DFT results

formula & space group & case & method & result \\
\hline
BeZnO$_2$ & #122 & - & HSE06@PBE & theoretical smallest direct gap 4.438 eV \\
ordered Sn$_{0.5}$Si$_{0.5}$O$_2$ & #4 & Ta$_{\mathrm{Sn}}$ defect, 1 out of 4 & r2SCAN meta-GGA & net spin moment of the cell 1 μB; largest spin moment on one atom 0.324 μB \\
ordered Ge$_{0.5}$Si$_{2.5}$N$_4$ & #82 & O$_{\mathrm{N}}$ defect (next to 1 Ge and 2 Si), 1 out of 16 & LAK & theoretical widest gap near the Fermi level 2.593 eV; theoretical gap between filled and empty levels 0.000 eV \\
In2AlSb3 & I-4m2 & (100) surface, 9.1 Å film & PBE+D3 & theoretical band gap 0.73 eV \\
GaAlNAs & #156 & Vac$_{\mathrm{N}}$ (q = 0) defect (next to 1 Al), 36-atom supercell, referenced to the pure elements & PET-OMat-S (machine-learned potential) & defect formation energy 2.06 eV \\
Y2GeI2 & R-3m & neutral I vacancy, 35-atom cell & PBE+D3(BJ) & mean outward shift of the defect site's first shell of neighbours 0.138 Å; largest shift of a host atom 0.139 Å \\
Sb$_2$SeTe$_2$ & #166 & - & PBE+D3(BJ) & lattice constant a 4.190 Å; lattice constant c 58.38 Å; density 6.483 g/cm³; mean distance to the nearest neighbour 2.957 Å; mean spacing of the layers 9.730 Å \\
TaTi$_3$Si$_4$ & #47 & Nb$_{\mathrm{Ti}}$ defect (site 1 of 3), 1 out of 12 & DFT (PBE) & lattice constant a 3.586 Å; lattice constant b 4.464 Å; lattice constant c 7.549 Å; mean distance from the doped site to its 12 nearest neighbours 2.835 Å; change in volume per atom 0.838 % \\
ZnS & - & (110) film, about 10 Å thick & HSEsol & electron affinity 3.22 eV \\
HfWO$_4$ & #31 & - & DFT (PBE) & lattice constant a 3.035 Å; lattice constant b 9.820 Å; lattice constant c 4.911 Å; density 9.675 g/cm³; mean distance to the nearest neighbour 2.021 Å; shortest distance between two atoms 1.961 Å \\
TiSnSe$_4$ & #10 & - & r2SCAN meta-GGA & density of states within about 0.2 eV of the Fermi level 0.269 states/eV per atom \\
Hf$_2$TiCN$_2$ & #44 & - & DFT (PBE) & energy of formation -1.50 eV per atom \\